Calculations on the (001) surface of NaCaPr$_{6}$Ni$_{16}$In$_{16}$ [C2/m] with r2SCAN (remark: on the NaCa side of (001), C next to In, Ni and Pr, O to Ca, In and Na) yield an energy of dissociatively adsorbed CO with adjacent fragments, using the r²SCAN functional of -1.46 eV.